Simulation summary

C atom in an interstitial position near the boundary between nitrided SiO2 and 4H-SiC polar faces, 0.6 Å into the amorphous SiO2 from interface 2, the C face, (000-1), of 4H-SiC against nitrided SiO2, bonded to 1 C + 1 O at charge +2, bonded to 1 C + 1 O + 1 Si at charge -2 | TASK (remark: one site in one model; includes a wider rearrangement of the stack; the defect moves or rebonds away from this site; the same calculation in HSE06 missed its lab check) | effective correlation energy U (charge 0): 3.07 eV | effective correlation energy U (charge -1): 0.96 eV